Relaxed structures from a DFT study of the reaction TiCl3* → TiCl2* + Cl* (further dissociation; following TiCl4 → TiCl3* + Cl*; the grafted Ti is bonded to two O of the surface) on bare monoclinic HfO2(-111)

They can include metastable forms and reference structures, such as a clean host or a free molecule. Learned potentials proposed many of the starting structures, and made any amorphous part.

A slab (Cl4Hf36O72Ti), relaxed in r2SCAN+rVV10 with the first 36 atoms held:
113
Lattice="11.8704 0 0 -4.9449 11.0328 0 0 0 25" pbc="T T F"
O 7.925 3.174 6
O 2.319 6.852 6
O -3.286 10.529 6
O 10.59 0.415 6.448
O 4.985 4.093 6.448
O -0.62 7.771 6.448
O 4.385 0.5 6.553
O -1.22 4.177 6.553
O 5.045 7.855 6.553
O 8.164 0.628 6.949
Hf 9.442 2.306 6.904
O 2.559 4.306 6.949
Hf 3.837 5.984 6.904
O -3.046 7.983 6.949
Hf -1.768 9.662 6.904
O 1.771 1.988 7.136
O 8.036 5.665 7.136
O 2.431 9.343 7.136
Hf 3.791 2.556 7.16
Hf -1.815 6.234 7.16
Hf 4.451 9.911 7.16
Hf 6.25 0.095 7.445
Hf 0.579 0.316 7.425
Hf 0.645 3.773 7.445
Hf 6.844 3.994 7.425
Hf 6.91 7.45 7.445
Hf 1.239 7.671 7.425
O 5.826 2.099 7.943
O 0.221 5.776 7.943
O 6.486 9.454 7.943
O -0.571 2.208 8.154
O 5.695 5.886 8.154
O 0.089 9.564 8.154
O 8.513 3.061 8.492
O 2.908 6.738 8.492
O -2.697 10.416 8.492
O 3.737 2.893 9.132
O -1.868 6.6 9.127
O 4.408 10.276 9.124
O 6.635 0.188 9.496
O 1.044 3.861 9.497
O 7.298 7.542 9.499
O 0.222 0.265 9.74
O 6.5 3.948 9.735
O 0.88 7.62 9.733
Hf 5.485 2.024 10.024
Hf -0.12 5.709 10.033
O -1.393 4.11 10.135
Hf 6.148 9.38 10.061
O 4.207 0.428 10.207
O 4.871 7.775 10.161
Hf -0.267 2.253 10.28
Hf 5.985 5.926 10.27
Hf 0.347 9.617 10.266
Hf 8.551 3.564 10.491
Hf 2.942 7.171 10.463
Hf -2.699 10.88 10.511
O 9.67 1.684 10.616
O 4.047 5.34 10.569
O -1.56 9.032 10.588
Hf 8.409 0.105 10.723
Hf 2.757 3.754 10.763
Hf -2.854 7.46 10.761
O 8.033 5.54 11.039
O 2.418 9.193 10.974
O 1.78 1.829 11.052
O 7.232 1.919 11.272
O 1.63 5.601 11.29
O -3.99 9.285 11.299
O 4.532 2.886 11.634
O -1.143 6.513 11.623
O 5.093 10.154 11.651
O -0.187 2.885 12.241
O 6.042 6.432 12.28
O 0.437 10.13 12.331
O 8.83 3.618 12.581
O 3.286 7.286 12.578
O -2.329 10.903 12.646
O 2.43 3.706 12.85
O 3.111 11.018 12.846
O -3.182 7.413 12.88
Hf 2.14 9.063 13.043
O 0.12 0.187 13.23
Hf 7.619 2.013 13.305
Hf 7.734 5.462 13.314
O 0.876 7.528 13.315
Hf 1.406 1.807 13.36
Hf 2.049 5.713 13.386
Hf -3.609 9.402 13.476
Hf 4.517 3.231 13.589
O 6.526 3.779 13.617
Hf -1.099 6.918 13.574
Hf 5.147 10.667 13.657
Hf -1.169 3.53 13.835
O 5.75 1.4 13.91
O 0.167 5.216 13.927
Hf 5.134 7.096 13.902
O 6.297 8.903 13.918
Hf -0.647 10.846 13.876
O 9.534 1.694 14.073
O 4.01 5.236 14.094
O -1.47 8.892 14.074
O 3.324 1.713 14.234
O -2.303 5.36 14.292
O 3.771 8.945 14.406
O 0.303 2.586 14.754
O 6.656 6.269 14.769
O 1.329 9.862 14.92
Cl -3.142 10.573 15.653
Cl 2.389 6.943 15.996
Ti 2.636 9.316 15.973
Cl 4.429 10.828 16.333
Cl 1.907 9.555 18.055

A slab (Cl4Hf36O72Ti), relaxed in r2SCAN+rVV10 with the first 36 atoms held:
113
Lattice="11.8704 0 0 -4.9449 11.0328 0 0 0 25" pbc="T T F"
O 7.925 3.174 6
O 2.319 6.852 6
O -3.286 10.529 6
O 10.59 0.415 6.448
O 4.985 4.093 6.448
O -0.62 7.771 6.448
O 4.385 0.5 6.553
O -1.22 4.177 6.553
O 5.045 7.855 6.553
O 8.164 0.628 6.949
Hf 9.442 2.306 6.904
O 2.559 4.306 6.949
Hf 3.837 5.984 6.904
O -3.046 7.983 6.949
Hf -1.768 9.662 6.904
O 1.771 1.988 7.136
O 8.036 5.665 7.136
O 2.431 9.343 7.136
Hf 3.791 2.556 7.16
Hf -1.815 6.234 7.16
Hf 4.451 9.911 7.16
Hf 6.25 0.095 7.445
Hf 0.579 0.316 7.425
Hf 0.645 3.773 7.445
Hf 6.844 3.994 7.425
Hf 6.91 7.45 7.445
Hf 1.239 7.671 7.425
O 5.826 2.099 7.943
O 0.221 5.776 7.943
O 6.486 9.454 7.943
O -0.571 2.208 8.154
O 5.695 5.886 8.154
O 0.089 9.564 8.154
O 8.513 3.061 8.492
O 2.908 6.738 8.492
O -2.697 10.416 8.492
O 3.731 2.903 9.14
O -1.862 6.573 9.118
O 4.394 10.253 9.129
O 6.641 0.192 9.5
O 1.038 3.854 9.504
O 7.295 7.529 9.493
O 0.23 0.273 9.731
O 6.496 3.947 9.736
O 0.88 7.613 9.737
Hf 5.481 2.034 10.048
Hf -0.1 5.689 10.042
Hf 6.143 9.381 10.021
O 4.214 0.434 10.181
O -1.396 4.1 10.186
O 4.876 7.783 10.213
Hf -0.283 2.249 10.279
Hf 5.957 5.931 10.285
Hf 0.389 9.601 10.275
Hf 8.538 3.497 10.473
Hf 2.913 7.206 10.501
Hf -2.668 10.906 10.497
O 9.642 1.671 10.574
O 4.04 5.355 10.562
O -1.552 9.026 10.58
Hf -2.819 7.457 10.694
Hf 8.355 0.084 10.757
Hf 2.77 3.769 10.785
O 8.043 5.501 11.025
O 2.434 9.194 11.028
O 1.757 1.843 11.067
O 7.221 1.936 11.315
O 1.63 5.593 11.296
O -3.987 9.275 11.259
O -1.144 6.506 11.61
O 5.184 10.247 11.619
O 4.524 2.9 11.656
O -0.262 2.763 12.287
O 6.051 6.385 12.33
O 0.431 10.136 12.257
O 8.76 3.595 12.632
O 3.271 7.267 12.611
O -2.372 10.898 12.588
O 8.014 0.007 12.839
O -3.18 7.346 12.794
O 2.395 3.675 12.892
Hf 7.796 5.443 13.138
Hf 1.406 1.771 13.338
O 0.826 7.507 13.287
Hf -3.589 9.339 13.314
Hf 7.668 1.982 13.432
Hf 2.034 5.714 13.442
Hf 2.068 9.144 13.351
O 0.259 0.071 13.644
Hf -1.114 6.929 13.565
Hf 5.176 10.57 13.572
Hf 4.427 3.173 13.66
O 5.723 1.478 13.795
Hf -0.524 10.829 13.845
Hf -1.156 3.482 13.907
O 6.542 3.865 13.912
O 0.1 5.194 13.896
O 4.101 5.2 13.893
Hf 4.941 7.181 13.862
O 6.4 8.726 13.853
O 9.638 1.523 14.029
O -1.723 8.936 14.185
O 3.978 9.084 14.246
O 3.241 1.607 14.295
O -2.359 5.395 14.273
O 0.341 2.601 14.781
O 0.967 9.926 14.764
O 6.599 6.153 14.933
Cl 2.67 6.842 15.654
Ti 6.531 4.621 15.844
Cl 8.195 2.951 16.019
Cl 4.621 3.51 16.364
Cl 7.018 5.388 17.862

A slab (Cl4Hf36O72Ti), relaxed in r2SCAN+rVV10 with the first 36 atoms held:
113
Lattice="11.8704 0 0 -4.9449 11.0328 0 0 0 25" pbc="T T F"
O 7.925 3.174 6
O 2.319 6.852 6
O -3.286 10.529 6
O 10.59 0.415 6.448
O 4.985 4.093 6.448
O -0.62 7.771 6.448
O 4.385 0.5 6.553
O -1.22 4.177 6.553
O 5.045 7.855 6.553
O 8.164 0.628 6.949
Hf 9.442 2.306 6.904
O 2.559 4.306 6.949
Hf 3.837 5.984 6.904
O -3.046 7.983 6.949
Hf -1.768 9.662 6.904
O 1.771 1.988 7.136
O 8.036 5.665 7.136
O 2.431 9.343 7.136
Hf 3.791 2.556 7.16
Hf -1.815 6.234 7.16
Hf 4.451 9.911 7.16
Hf 6.25 0.095 7.445
Hf 0.579 0.316 7.425
Hf 0.645 3.773 7.445
Hf 6.844 3.994 7.425
Hf 6.91 7.45 7.445
Hf 1.239 7.671 7.425
O 5.826 2.099 7.943
O 0.221 5.776 7.943
O 6.486 9.454 7.943
O -0.571 2.208 8.154
O 5.695 5.886 8.154
O 0.089 9.564 8.154
O 8.513 3.061 8.492
O 2.908 6.738 8.492
O -2.697 10.416 8.492
O 3.727 2.888 9.127
O -1.865 6.573 9.128
O 4.393 10.247 9.132
O 6.634 0.172 9.498
O 1.039 3.863 9.501
O 7.293 7.538 9.501
O 0.228 0.259 9.736
O 6.492 3.945 9.73
O 0.883 7.614 9.729
Hf 5.492 2.023 10.025
Hf -0.108 5.697 10.045
Hf 6.126 9.384 10.053
O 4.216 0.421 10.225
O -1.388 4.107 10.178
O 4.876 7.775 10.216
Hf -0.273 2.245 10.268
Hf 5.982 5.92 10.288
Hf 0.355 9.593 10.253
Hf 8.539 3.536 10.493
Hf 2.938 7.172 10.485
Hf -2.681 10.882 10.494
O 9.662 1.679 10.571
O 4.039 5.351 10.559
O -1.58 9.017 10.554
Hf 8.398 0.109 10.748
Hf -2.845 7.424 10.735
Hf 2.754 3.769 10.765
O 1.776 1.822 11.048
O 8.032 5.514 11.035
O 2.416 9.183 11.016
O 7.237 1.925 11.262
O 1.636 5.618 11.305
O -4 9.268 11.302
O 4.503 2.908 11.592
O -1.126 6.53 11.634
O 5.164 10.24 11.658
O -0.218 2.784 12.251
O 6.029 6.353 12.318
O 0.362 9.976 12.305
O 8.805 3.584 12.61
O -2.362 10.874 12.623
O 3.268 7.325 12.657
O -3.187 7.349 12.844
O 3.077 11.018 12.827
O 2.403 3.669 12.858
Hf 2.09 9.05 13.114
Hf 1.411 1.807 13.344
Hf 7.708 5.399 13.317
Hf 7.619 1.989 13.372
O 0.82 7.526 13.438
Hf -3.659 9.321 13.35
Hf 2.058 5.709 13.464
O 0.233 0.103 13.566
O 5.638 1.339 13.559
Hf 4.491 3.143 13.553
Hf -1.14 6.9 13.596
O 6.502 3.717 13.667
Hf 5.164 10.654 13.693
Hf -1.165 3.503 13.84
O 0.126 5.191 13.849
Hf -0.623 10.821 13.816
O 4.094 5.126 13.926
O 6.25 8.804 13.856
O 9.607 1.635 14.008
Hf 5.114 6.99 13.98
O -1.736 8.961 14.248
O 3.269 1.613 14.324
O -2.314 5.343 14.301
O 3.652 9.245 14.524
O 0.336 2.608 14.755
O 6.668 6.207 14.805
O 1.18 9.994 14.868
Cl 2.686 6.696 15.735
Ti 2.695 10.152 15.889
Cl 7.308 1.452 16.023
Cl 5.081 10.737 16.352
Cl 2.196 9.398 17.875

A slab (Cl4Hf36O72Ti), relaxed in r2SCAN+rVV10 with the first 36 atoms held:
113
Lattice="11.8704 0 0 -4.9449 11.0328 0 0 0 25" pbc="T T F"
O 7.924 3.174 6
O 2.319 6.852 6
O -3.286 10.529 6
O 10.59 0.416 6.448
O 4.985 4.093 6.448
O -0.62 7.771 6.448
O 4.385 0.5 6.553
O -1.22 4.177 6.553
O 5.045 7.855 6.553
O 8.164 0.628 6.949
Hf 9.442 2.306 6.904
O 2.559 4.306 6.949
Hf 3.837 5.984 6.904
O -3.046 7.983 6.949
Hf -1.768 9.662 6.904
O 1.771 1.988 7.136
O 8.036 5.665 7.136
O 2.431 9.343 7.136
Hf 3.79 2.556 7.16
Hf -1.815 6.234 7.16
Hf 4.451 9.911 7.16
Hf 6.25 0.095 7.445
Hf 0.579 0.316 7.425
Hf 0.645 3.773 7.445
Hf 6.844 3.994 7.425
Hf 6.91 7.45 7.445
Hf 1.239 7.671 7.425
O 5.826 2.098 7.943
O 0.221 5.776 7.943
O 6.486 9.454 7.943
O -0.571 2.208 8.154
O 5.695 5.886 8.154
O 0.09 9.564 8.154
O 8.513 3.06 8.492
O 2.908 6.738 8.492
O -2.697 10.416 8.492
O 3.737 2.894 9.133
O -1.868 6.601 9.127
O 4.408 10.277 9.124
O 6.636 0.189 9.496
O 1.044 3.861 9.497
O 7.298 7.542 9.499
O 0.222 0.265 9.74
O 6.5 3.948 9.735
O 0.88 7.621 9.734
Hf 5.485 2.024 10.024
Hf -0.12 5.709 10.034
O -1.393 4.11 10.135
Hf 6.149 9.379 10.061
O 4.207 0.428 10.207
O 4.871 7.775 10.16
Hf -0.267 2.253 10.28
Hf 5.985 5.927 10.27
Hf 0.348 9.617 10.266
Hf 8.551 3.563 10.491
Hf 2.942 7.171 10.463
Hf -2.699 10.88 10.511
O 9.67 1.684 10.616
O 4.047 5.34 10.569
O -1.56 9.032 10.589
Hf 8.409 0.105 10.723
Hf 2.757 3.755 10.763
Hf -2.854 7.46 10.762
O 8.033 5.54 11.039
O 2.418 9.193 10.974
O 1.781 1.829 11.052
O 7.232 1.919 11.272
O 1.63 5.601 11.29
O -3.99 9.285 11.299
O 4.532 2.886 11.635
O -1.143 6.513 11.624
O 5.092 10.153 11.651
O -0.186 2.886 12.24
O 6.042 6.434 12.28
O 0.438 10.131 12.331
O 8.83 3.619 12.581
O 3.287 7.286 12.578
O -2.329 10.904 12.646
O 3.112 11.018 12.846
O 2.431 3.707 12.85
O -3.181 7.414 12.88
Hf 2.141 9.063 13.043
O 0.12 0.188 13.228
Hf 7.62 2.013 13.305
Hf 7.735 5.463 13.314
O 0.876 7.529 13.312
Hf 1.407 1.807 13.36
Hf 2.05 5.713 13.386
Hf -3.609 9.402 13.476
Hf 4.517 3.231 13.59
O 6.526 3.78 13.616
Hf -1.099 6.919 13.574
Hf 5.148 10.668 13.656
Hf -1.169 3.53 13.834
O 5.751 1.401 13.911
O 0.168 5.218 13.927
Hf 5.135 7.097 13.901
O 6.298 8.904 13.917
Hf -0.646 10.846 13.876
O 9.534 1.695 14.074
O 4.011 5.238 14.094
O -1.469 8.893 14.075
O 3.324 1.713 14.234
O -2.303 5.36 14.292
O 3.772 8.944 14.406
O 0.303 2.587 14.754
O 6.657 6.27 14.769
O 1.33 9.863 14.92
Cl -3.148 10.573 15.653
Cl 2.383 6.944 15.995
Ti 2.637 9.315 15.973
Cl 4.43 10.827 16.331
Cl 1.915 9.554 18.057

A slab (Cl4Hf36O72Ti), relaxed in r2SCAN+rVV10 with the first 36 atoms held:
113
Lattice="11.8704 0 0 -4.9449 11.0328 0 0 0 25" pbc="T T F"
O 7.924 3.174 6
O 2.319 6.852 6
O -3.286 10.529 6
O 10.59 0.416 6.448
O 4.985 4.093 6.448
O -0.62 7.771 6.448
O 4.385 0.5 6.553
O -1.22 4.177 6.553
O 5.045 7.855 6.553
O 8.164 0.628 6.949
Hf 9.442 2.306 6.904
O 2.559 4.306 6.949
Hf 3.837 5.984 6.904
O -3.046 7.983 6.949
Hf -1.768 9.662 6.904
O 1.771 1.988 7.136
O 8.036 5.665 7.136
O 2.431 9.343 7.136
Hf 3.79 2.556 7.16
Hf -1.815 6.234 7.16
Hf 4.451 9.911 7.16
Hf 6.25 0.095 7.445
Hf 0.579 0.316 7.425
Hf 0.645 3.773 7.445
Hf 6.844 3.994 7.425
Hf 6.91 7.45 7.445
Hf 1.239 7.671 7.425
O 5.826 2.098 7.943
O 0.221 5.776 7.943
O 6.486 9.454 7.943
O -0.571 2.208 8.154
O 5.695 5.886 8.154
O 0.09 9.564 8.154
O 8.513 3.06 8.492
O 2.908 6.738 8.492
O -2.697 10.416 8.492
O 3.744 2.913 9.121
O -1.867 6.589 9.131
O 4.396 10.27 9.118
O 6.629 0.18 9.491
O 1.039 3.875 9.501
O 7.306 7.53 9.496
O 0.219 0.264 9.741
O 6.495 3.947 9.736
O 0.889 7.626 9.72
Hf 5.5 2.021 10.034
Hf -0.127 5.711 10.026
Hf 6.161 9.378 10.03
O 4.206 0.423 10.193
O -1.393 4.109 10.165
O 4.883 7.773 10.151
Hf -0.272 2.264 10.301
Hf 5.999 5.914 10.276
Hf 0.334 9.612 10.253
Hf 8.539 3.534 10.512
Hf 2.962 7.199 10.461
Hf -2.702 10.884 10.509
O 9.675 1.67 10.601
O 4.058 5.356 10.623
O -1.57 9.031 10.573
Hf 8.374 0.131 10.717
Hf 2.762 3.749 10.737
Hf -2.854 7.453 10.77
O 1.771 1.838 11.039
O 2.398 9.199 10.991
O 8.056 5.518 11.052
O 7.237 1.918 11.266
O 1.645 5.642 11.285
O -3.992 9.271 11.291
O 4.463 2.824 11.603
O -1.089 6.568 11.624
O 5.078 10.146 11.6
O -0.197 2.873 12.278
O 6.081 6.467 12.274
O 0.416 10.098 12.334
O 8.881 3.572 12.615
O 3.313 7.394 12.635
O -2.319 10.895 12.63
O 2.446 3.713 12.83
O 3.081 11.027 12.837
O -3.188 7.396 12.873
Hf 2.109 9.123 13.062
O 0.171 0.151 13.162
O 6.434 3.822 13.241
Hf 7.773 5.405 13.325
Hf 2.043 5.713 13.33
Hf 1.399 1.812 13.355
Hf 7.645 2.046 13.443
Hf 4.503 3.244 13.545
O 0.941 7.535 13.516
Hf -3.581 9.384 13.461
Hf 5.197 10.647 13.516
Hf -1.07 6.926 13.578
O 5.725 1.444 13.872
Hf -1.193 3.496 13.916
O 0.203 5.192 13.924
Hf 5.196 7.057 13.891
O 6.273 8.884 13.947
Hf -0.658 10.875 13.882
O 9.688 1.519 13.98
O -1.502 8.898 14.062
O 3.313 1.717 14.228
O 3.937 5.305 14.163
O -2.236 5.406 14.247
O 3.691 9.163 14.636
O 0.328 2.564 14.78
O 6.663 6.191 14.774
O 1.153 9.931 14.935
Cl 8.1 3.206 15.638
Cl -3.17 10.571 15.647
Ti 2.495 9.448 15.981
Cl 2.12 7.411 16.8
Cl 3.183 11.015 17.347

A slab (Cl4Hf36O72Ti), relaxed in r2SCAN+rVV10 with the first 36 atoms held:
113
Lattice="11.8704 0 0 -4.9449 11.0328 0 0 0 25" pbc="T T F"
O 7.924 3.174 6
O 2.319 6.852 6
O -3.286 10.529 6
O 10.59 0.416 6.448
O 4.985 4.093 6.448
O -0.62 7.771 6.448
O 4.385 0.5 6.553
O -1.22 4.177 6.553
O 5.045 7.855 6.553
O 8.164 0.628 6.949
Hf 9.442 2.306 6.904
O 2.559 4.306 6.949
Hf 3.837 5.984 6.904
O -3.046 7.983 6.949
Hf -1.768 9.662 6.904
O 1.771 1.988 7.136
O 8.036 5.665 7.136
O 2.431 9.343 7.136
Hf 3.79 2.556 7.16
Hf -1.815 6.234 7.16
Hf 4.451 9.911 7.16
Hf 6.25 0.095 7.445
Hf 0.579 0.316 7.425
Hf 0.645 3.773 7.445
Hf 6.844 3.994 7.425
Hf 6.91 7.45 7.445
Hf 1.239 7.671 7.425
O 5.826 2.098 7.943
O 0.221 5.776 7.943
O 6.486 9.454 7.943
O -0.571 2.208 8.154
O 5.695 5.886 8.154
O 0.09 9.564 8.154
O 8.513 3.06 8.492
O 2.908 6.738 8.492
O -2.697 10.416 8.492
O 3.738 2.908 9.132
O -1.862 6.594 9.128
O 4.396 10.245 9.109
O 6.621 0.182 9.488
O 1.049 3.877 9.508
O 7.3 7.529 9.495
O 0.228 0.266 9.737
O 6.491 3.949 9.722
O 0.88 7.623 9.725
Hf 5.49 2.025 10.025
Hf -0.114 5.711 10.034
Hf 6.151 9.373 10.036
O -1.39 4.106 10.14
O 4.207 0.421 10.218
O 4.881 7.771 10.172
Hf -0.269 2.254 10.276
Hf 5.978 5.917 10.278
Hf 0.353 9.604 10.28
Hf 8.543 3.541 10.488
Hf 2.941 7.229 10.494
Hf -2.694 10.873 10.508
O 9.672 1.683 10.601
O 4.041 5.362 10.611
O -1.564 9.017 10.601
Hf 8.374 0.117 10.679
Hf 2.759 3.773 10.763
Hf -2.862 7.445 10.754
O 1.797 1.826 11.048
O 8.035 5.513 11.03
O 2.373 9.204 11.039
O 7.222 1.943 11.27
O 1.653 5.656 11.313
O -4.011 9.258 11.299
O 4.521 2.866 11.626
O -1.163 6.485 11.623
O 5.103 10.176 11.586
O -0.135 2.906 12.231
O 6.037 6.355 12.308
O 0.426 10.138 12.348
O 8.866 3.609 12.609
O -2.388 10.861 12.631
O 8.05 0.02 12.707
O 3.353 7.465 12.667
O 2.434 3.723 12.848
O -3.246 7.364 12.861
O 0.141 0.163 13.205
O 0.845 7.545 13.24
Hf 2.069 9.13 13.238
Hf 1.454 1.783 13.321
Hf 7.766 5.403 13.28
Hf 7.725 2.007 13.385
Hf 2.07 5.78 13.401
Hf -3.669 9.373 13.448
O 6.495 3.695 13.49
Hf 5.137 10.702 13.524
Hf 4.506 3.278 13.557
Hf -1.113 6.906 13.56
Hf -1.089 3.533 13.84
O 9.718 1.643 13.919
Hf -0.703 10.755 13.893
O 0.223 5.245 13.969
O 4.038 5.176 14.044
Hf 5.178 6.979 13.981
O -1.607 8.848 14.021
O 6.108 8.889 13.967
O 5.99 1.112 14.249
O 3.435 1.682 14.151
O -2.264 5.345 14.274
O 0.383 2.579 14.736
O 6.718 6.163 14.791
O 0.867 9.77 14.914
O 3.448 10.189 14.901
Cl 2.915 7.313 15.503
Cl -3.129 10.616 15.61
Ti 2.022 10.994 15.662
Cl 7.872 2.219 16.037
Cl 1.706 10.618 17.815

A slab (Cl4Hf36O72Ti), relaxed in r2SCAN+rVV10 with the first 36 atoms held:
113
Lattice="11.8704 0 0 -4.9449 11.0328 0 0 0 25" pbc="T T F"
O 7.924 3.174 6
O 2.319 6.852 6
O -3.286 10.529 6
O 10.59 0.416 6.448
O 4.985 4.093 6.448
O -0.62 7.771 6.448
O 4.385 0.5 6.553
O -1.22 4.177 6.553
O 5.045 7.855 6.553
O 8.164 0.628 6.949
Hf 9.442 2.306 6.904
O 2.559 4.306 6.949
Hf 3.837 5.984 6.904
O -3.046 7.983 6.949
Hf -1.768 9.662 6.904
O 1.771 1.988 7.136
O 8.036 5.665 7.136
O 2.431 9.343 7.136
Hf 3.79 2.556 7.16
Hf -1.815 6.234 7.16
Hf 4.451 9.911 7.16
Hf 6.25 0.095 7.445
Hf 0.579 0.316 7.425
Hf 0.645 3.773 7.445
Hf 6.844 3.994 7.425
Hf 6.91 7.45 7.445
Hf 1.239 7.671 7.425
O 5.826 2.098 7.943
O 0.221 5.776 7.943
O 6.486 9.454 7.943
O -0.571 2.208 8.154
O 5.695 5.886 8.154
O 0.09 9.564 8.154
O 8.513 3.06 8.492
O 2.908 6.738 8.492
O -2.697 10.416 8.492
O 3.737 2.916 9.128
O -1.869 6.587 9.125
O 4.403 10.265 9.117
O 6.635 0.186 9.492
O 1.047 3.86 9.499
O 7.292 7.531 9.498
O 0.233 0.266 9.747
O 6.497 3.956 9.706
O 0.879 7.624 9.734
Hf 5.499 2.034 10.018
Hf -0.106 5.702 10.035
Hf 6.135 9.38 10.057
O 4.209 0.432 10.184
O -1.381 4.098 10.152
O 4.87 7.773 10.184
Hf -0.262 2.245 10.276
Hf 5.973 5.923 10.272
Hf 0.352 9.618 10.274
Hf 8.543 3.551 10.482
Hf 2.928 7.197 10.493
Hf -2.679 10.876 10.504
O 9.677 1.689 10.62
O 4.036 5.363 10.589
O -1.559 9.015 10.605
Hf 8.392 0.117 10.707
Hf -2.861 7.435 10.743
Hf 2.754 3.775 10.761
O 1.826 1.824 11.05
O 8.012 5.515 11.038
O 2.387 9.21 11.024
O 7.231 1.957 11.271
O 1.638 5.62 11.297
O -3.998 9.258 11.298
O 4.56 2.94 11.595
O -1.177 6.468 11.61
O 5.093 10.163 11.626
O -0.098 2.848 12.241
O 6.013 6.355 12.317
O 0.4 10.204 12.329
O 8.891 3.644 12.599
O -2.351 10.872 12.626
O 3.305 7.371 12.658
O 8.044 0.065 12.77
O 2.454 3.698 12.884
O -3.236 7.346 12.854
Hf 2.081 9.113 13.147
O 0.165 0.165 13.209
O 0.808 7.553 13.238
Hf 1.485 1.754 13.319
Hf 7.741 5.423 13.31
Hf 7.855 2.013 13.372
Hf -3.667 9.373 13.415
Hf 4.518 3.387 13.514
Hf 2.058 5.788 13.464
O 6.521 3.596 13.631
Hf -1.129 6.863 13.55
Hf 5.162 10.676 13.636
Hf -1.044 3.535 13.837
O 9.768 1.69 13.93
O 0.174 5.224 13.897
O 6.263 8.862 13.899
Hf -0.721 10.605 13.948
O 4.048 5.253 14.048
Hf 5.138 7.073 13.95
O 3.86 1.62 14.125
O -1.63 8.796 14.095
O -2.297 5.333 14.309
O 3.625 9.396 14.49
O 0.452 2.597 14.728
O 6.652 6.186 14.776
O 1.081 10.017 14.802
O 7.351 1.24 15.188
Cl -2.991 10.813 15.526
Cl 2.449 6.869 15.705
Ti 2.644 10.625 15.764
Cl 5.041 10.954 16.287
Cl 1.977 10.363 17.846
